Simulation summary

compound, case, functional, average DOS within approximately ±0.2 eV of the Fermi level [states/eV per atom], ⟨vF⟩ [10⁵ m/s], energy difference ΔE with respect to the unstrained lattice [meV/atom], tension-positive uniaxial stress [GPa]
zinc blende CuO, under uniaxial strain of +2.4% in the [110] direction, DFT (r2SCAN), 1.156, 2.816, 0.840, 1.118